Calculated properties

Formula & Symmetry & Case & Functional & Remark & Result \\
\hline
Cs$_3$Bi$_2$Br$_9$ perovskite & - & iodine substituting for bromine (next to 1 Bi), substitution level 1/18 & HSE06 hybrid DFT & doubtful: it includes the strain energy of another functional's geometry & energy of substitution 0.41 eV \\
MgTi & P4/nmm & - & DFT (PBEsol) & - & mean atomic volume 19.0 Å³/atom \\